Computed values

one-shot HSE06 on r²SCAN+rVV10 orbitals and geometries predicts that the 10-cation-layer free-standing (001) slab of α-PbO2-structured TiO2 (Pbcn) (indexing cell: 4.5 × 5.5 × 4.9 Å, adsorbates: none) (remark: not checked against measurements) has a surface energy σ (mean of both faces) of 1.17 J/m².
HSE06 on r²SCAN geometries gives an O atom (bonded to 2 In and 2 Ga; 3.94 Å from the defect) at interstitial H (charge -1; as a hydroxyl; nearest metals In at 2.4 Å, Ga at 2.5 Å, In at 2.5 Å, In at 2.7 Å and Ga at 3.0 Å) in amorphous In-Ga oxide (In:Ga = 1:1) (remark: such values missed their lab check; a learned potential made the glass; metals trap two of the electrons, and in HSE06 such forms are almost never as stable as charge +1; includes a lasting rearrangement of the glass; the sign means little, as η is near 1) a ¹⁷O C_Q of 1.91 MHz.
optB88-vdW on rev-vdW-DF2 geometries predicts that an ordered monolayer of the amine C8H19N (R-NH2 → RNH2*, R = octyl) on clean Cu(100) (packing density 3.94 molecules/nm², 1 per supercell) (remark: this kind of calculation missed its lab check; such changes were mostly too negative; noisy by about 0.05 eV) has a coating-induced work function change of -2.26 eV.
PBEsol gives randomly placed Pt atoms on Al sites in Pt2Al3 (P-3m1) (6.0 per 100 lattice sites, or 10% of the Al sites) a N(EF) of 0.29 states/(eV atom).
r²SCAN-D4//ωB97X-D3(BJ) gives the WS + O⁻ channel of DEA to gaseous WOS (remark: not checked against measurements; a ground state's spin is unsure) a thermochemical threshold at 0 K of 6.11 eV.
r2SCAN predicts that polar orthorhombic (Pca21) ZrO2 with Dy on 12.5% of the cation sites and compensating vacancies on 3.12% of the O sites (zero external stress, random alloy modelled by one Zr28Dy4O62 SQS) (remark: a more distorted form of the stress-free polar phase is lower) has a mean static k value at fixed strain of 26.2, a static relative permittivity εr along the long axis a at constant strain of 21.2, an ε22^S (static) of 26.4 and a low-frequency dielectric constant along [001], the polar axis, at constant strain of 31.2.
ωB97X-D3(BJ) predicts that gaseous LaFCl2 (name: dichlorofluorolanthanum) has a harmonic wave number ν̃ of vibration 1 of 6 in order of increasing energy of 32 cm^-1, a harmonic wave number ν̃ of vibration 2 of 6 in order of increasing energy of 74 cm^-1, a harmonic wave number ν̃ of vibration 3 of 6 in order of increasing energy of 109 cm^-1, a harmonic wave number ν̃ of vibration 4 of 6 in order of increasing energy of 326 cm^-1, a harmonic wave number ν̃ of vibration 5 of 6 in order of increasing energy of 343 cm^-1 and a harmonic wave number ν̃ of vibration 6 of 6 in order of increasing energy of 535 cm^-1.
RPBE ΔSCF on r²SCAN+rVV10 geometries predicts that a C atom (in C3H7O; bonded to H, O and 2 C) of reacted acetone (turned into C3H7O (with H from the slab, on Ru)) on H_fcc/Ru(0001) at θ_H = 1 (θ = 0.99 nm⁻²) (remark: not checked against measurements; other products may be lower) has a core-level C 1s binding-energy shift (relative to C bonded to O and 2 C in gaseous acetone, after adding the adsorbate-free surface's work function) of -2.56 eV.
optB88-vdW//rev-vdW-DF2 gives the dissociation of adsorbed SiHN(CH3)2 into adsorbed N(CH3)2 and SiH on the Si-terminated Mo5Si3(110) surface (remark: the same calculation in rev-vdW-DF2 missed its lab check) a barrier height from the adsorbed reactant to the transition state of 1.00 eV.
HSE06 gives Ca replacing Ga in ZnInGaO4 (IGZO) (#160) (remark: not checked against measurements) an emission FWHM at 300 K for electron capture in charge state 0 of 0.59 eV.
one-shot HSE06 on r²SCAN+rVV10 orbitals and geometries gives a free-standing (001) film of 6 cation layers cut from tetragonal (P42/nmc) ZrO2 (indexed on a 3.6 × 3.6 × 5.2 Å cell, at -1.5% biaxial strain, bare) (remark: this method missed its lab check; the k-mesh can miss a band edge) an ionization energy (IE) from the bulk VBM to the mean vacuum level of the two faces of 8.86 eV.
LAK on r²SCAN geometries predicts that an O atom (bonded to 3 In and 1 Zn; 3.87 Å from the defect) at interstitial H (charge -1; as H on metal; nearest metals Zn at 1.7 Å, In at 2.0 Å, Zn at 2.7 Å, In at 2.8 Å and In at 3.2 Å) in amorphous oxide of In and Zn in the atomic ratio 2:1 (remark: such values missed their lab check; a learned potential made the glass; usually not the lowest form at this charge) has a ¹⁷O C_Q of 1.90 MHz.
HSE06 (relaxed in HSE06) predicts that molecular H2 trapped interstitially in an amorphous In/Ga/Zn oxide, In:Ga:Zn = 1:4:1 (mean over sites next to voids) (remark: a learned potential made the glass; not checked against measurements) has a lowest activation barrier ΔE‡ for single-step H2 migration (charge 0) of 1.12 eV and a lowest reaction barrier for forming a metal–hydrogen bond and a hydroxyl from H2 in a single step at charge 0 of 0.79 eV.
r2SCAN predicts that the fcc Rh Σ3(112)[1-10] symmetric tilt GB with F solute (sitting substitutionally on Rh positions, solute excess counted as 5.65 solute atoms per nm²) has a closest F-Rh approach of 2.13 Å, a Bader-analysis charge state of the fluorine solute (negative = electrons gained) of -0.65 e and a grain boundary expansion relative to the clean boundary, measured along the boundary normal of -0.01 Å.
HSE06 ΔSCF on r²SCAN+rVV10 geometries gives a Hf atom (in C9H23HfN2O; bonded to O and 2 N, and to 2 O of the surface) of the adsorbed product of the step O-Hf(NEtMe)3* + iPrOH → O-Hf(NEtMe)2(OiPr)* + HNEtMe (earlier: Hf(NEtMe)4 binds at O-H and loses NEtMe as HNEtMe) on α-cristobalite SiO2(101) slab with single (Q3) silanols at a coverage of 4.9 nm⁻² (θ = 0.61 nm⁻²) (remark: not checked against measurements; the product may have lower forms; less sure for a transition metal in a compound) a Hf 4f7/2 binding energy shift relative to Hf bonded to 4 N in gas-phase Hf(NEtMe)4 of 0.99 eV.
PBE0-D3(BJ) gives the gas-phase reaction SnCl3(StBu) → SnCl3(SH) + Me2C=CH2 a modulus of the imaginary harmonic frequency of the transition structure of 556 cm^-1, a transition-state C-H bond length (bond being broken) of 1.161 Å, a transition-state S-C bond length (bond being broken) of 3.100 Å and a forming S-H bond length in the transition state of 2.172 Å.
ωB97M-V//r²SCAN+rVV10 predicts that the reaction Mg* + 2 Cl* + 2 C2H6(g) → Mg vacancy + Mg(C2H5)2(g) + 2 HCl(g) at a top Mg atom (originally bonded to 5 Cl) on MgCl2(10-14) (surface unit cell of 1.56 nm²) (remark: r2SCAN+rVV10 missed its lab check on which materials etch) has an overall reaction energy per removed atom of 8.28 eV.
PBE0-D3(BJ)//ωB97X-D3(BJ) gives the gas-phase dissociative electron attachment e⁻ + InMe(OSiH3) → InMe⁻ + SiH3O (remark: not checked against measurements) a thermochemical threshold at 0 K of 2.47 eV.
PBEsol predicts that polar orthorhombic (Pca21) HfO2 with Gd on 6.25% of the cation sites and compensating vacancies on 1.56% of the O sites (stress-free, one Hf30Gd2O63 SQS, monodomain, 1 = long axis, 3 = polarization direction with fluorite as the nonpolar reference) (remark: not checked against measurements) has a d33 of -2.2 pm/V, a d31 of -2.2 pm/V, a d32 of -2.1 pm/V, a d15 of -2.5 pm/V, a d24 of 7.6 pm/V and a d33,f with in-plane substrate clamping, along c of -3.61 pm/V.
r2SCAN gives the O-site N dopant in a-Ga2O3 (O site, originally CN = 3 with r(O–Ga) = 1.82, 1.84, 1.89 Å) (remark: a learned potential made the glass; not checked against measurements, and a related check on crystals missed; one site in one model) a (+/−) level relative to the valence band maximum of 1.30 eV.
r²SCAN + one-dimensional multiphonon theory with HSE06 coupling predicts that Nb on Ga's site in CuAu-I ordered InGaAs2 (P-4m2) (net spin 1 μB at charge +1 and 2 μB at charge 0) (remark: other routes probably dominate; depends on where the coupling is taken; such values missed their lab check badly, and real capture can be far faster) has a direct multiphonon hole capture cross-section at 300 K, charge state 0 of 2.8e-19 cm².
PBEsol (partly with r²SCAN force constants) + T-matrix and Boltzmann transport gives I replacing As in cubic gallium monoarsenide (defect charge +2, carrier-phonon scattering not included) (remark: the same calculation in r2SCAN missed its lab check on dopants that give free carriers; the defect's scattering is probably a little low) a critical defect concentration for a 10% drop in κL at 300 K of 8.3e+18 cm⁻³ and a critical defect concentration for a 50% drop in κL at 300 K of 1.4e+20 cm⁻³.
r2SCAN gives a Zn atom (neighbours O at 1.94, 2.10, 2.10, 2.11 and 2.19 Å; H at 1.89 Å; nearest metal Zn at 2.84 Å; 1.89 Å from the defect) at interstitial H (charge 0; as H on metal; nearest metals Zn at 1.7 Å, Zn at 1.9 Å, Zn at 2.7 Å, In at 3.0 Å and Zn at 3.1 Å) in amorphous In-Ga-Zn oxide (In:Ga:Zn = 3:1:2) (remark: a learned potential made the glass; the structure isn't a minimum in HSE06; the isotropic part lacks core polarization; this form is never the stable one in HSE06) a ⁶⁷Zn isotropic hyperfine parameter A_iso of -17.9 MHz, a principal value of A(⁶⁷Zn) with the smallest magnitude of -8.3 MHz, an intermediate-magnitude principal value of the ⁶⁷Zn hyperfine tensor of -21.7 MHz and a ⁶⁷Zn HFC tensor principal value of greatest magnitude of -23.8 MHz.
RPBE//rev-vdW-DF2 predicts that the reaction 7/12 TaSi2(s) + SiH3N(CH3)2(g) → 1/4 Si3N4(s) + 17/12 SiC(s) + 7/12 TaC(s) + 9/2 H2(g) (remark: not checked against measurements) has a reaction energy (electronic) of -0.68 eV, a ΔG_rxn (200 °C, each gas at 1 bar) of -2.96 eV, a ΔG_rxn (300 °C, each gas at 1 bar) of -3.29 eV and a ΔG_rxn (400 °C, each gas at 1 bar) of -3.63 eV.
DD-r²SCAN predicts that the Pt interstitial in beta-trisilicon tetranitride (total magnetic moment 0 μB for q = +2 and 1 μB for q = +1) (remark: the spin is unsure) has a (2+/+) level relative to the valence band maximum of 1.28 eV and a (2+/+) level's depth below the conduction band minimum of 5.67 eV.
rev-vdW-DF2 predicts that an ordered monolayer of the alkyne C6H10 (R-C≡CH → RCC* + ½ H2, R = butyl) on bare Mo(110) (4.77 molecules per nm², 1 per cell) has a number of tail bonds in the gauche conformation of 0 per cell, an average number of bonds to the surface of 6 per molecule and an average C–Mo bond length (molecule–surface) of 2.22 Å.
r²SCAN+rVV10 predicts that the tetragonal polymorph of ZrO2 (P42/nmc) with 3.12% of its cation sites taken by In and 3.12% by Nb (zero external stress, random alloy modelled by one Zr30InNbO64 SQS) has a mean In charge state from Bader partitioning, positive for electron loss of 2.03 e, a mean Zr charge state from Bader partitioning, positive for electron loss of 2.70 e, a mean Nb charge state from Bader partitioning, positive for electron loss of 2.84 e and a mean O charge state from Bader partitioning, positive for electron loss of -1.34 e.
harmonic transition-state theory on r²SCAN+rVV10//rev-vdW-DF2 predicts that the reaction MoO2Cl2* + Si* → MoO2Cl* + SiCl* on Mo/Si-terminated tetragonal MoSi2(110) (remark: the same calculation in rev-vdW-DF2 missed its lab check on barriers) has a log10 of the forward rate constant in s⁻¹ at 200 °C, per site at unit coverages of 2.2, a log10 of the forward rate constant in s⁻¹ at 300 °C, per site at unit coverages of 4.2, a log10 of the forward rate constant in s⁻¹ at 400 °C, per site at unit coverages of 5.6 and a 300 °C reverse rate constant per site at unit coverages, log10(k/s⁻¹) of 7.1.
HSE06 predicts that a vacancy of Mg next to a vacancy of O in MgO (Fm-3m) (in its lowest form at each charge) (remark: not checked against measurements) has a lowest principal elastic dipole moment at charge -2 and EF = Ev (positive sign: defect expands the lattice) of 5.7 eV, a middle eigenvalue of the elastic dipole tensor, charge state -2, EF at the valence band maximum (positive for lattice expansion) of 7.3 eV and a largest principal elastic dipole component, q = -2, Fermi level referenced to and set at the VBM (positive sign for lattice dilation) of 7.3 eV.
r²SCAN + T-matrix and Boltzmann transport gives Y replacing Si in zinc-blende GeSi (ordered structure, charge state +1, off-center Y, free-carrier scattering neglected, defect concentration 1 × 10²⁰ cm⁻³, 300 K, RTA) (remark: this method missed its lab check on dopants that give free carriers; rough, as its electronic state depends on the k-points; the real, disordered material conducts heat much less well; sensitive to a small gap between the defect's levels) a phonon frequency at 50% thermal conductivity accumulation of 1.2 THz and a phonon mean free path (MFP) at which cumulative κ reaches 50% of the total of 640 nm.
r2SCAN gives a substitutional vanadium impurity in fcc iridium (remark: the same calculation in PBEsol missed its lab check) an isotropic elastic dipole (positive for lattice expansion) of -3.3 eV.
scalar-relativistic r²SCAN predicts that the isolated neutral Ge–Se diatomic system (lowest electronic state found, classical scattering, repulsive part of the potential, Se projectile on a stationary Ge target, lab-frame energy) (remark: not checked against measurements) has a −(1/N)(dE/dx)_n at E = 209 eV of 405 eV Å², a −(1/N)(dE/dx)_n at E = 626 eV of 760 eV Å², a −(1/N)(dE/dx)_n at E = 2087 eV of 1430 eV Å² and a −(1/N)(dE/dx)_n at E = 6262 eV of 2210 eV Å².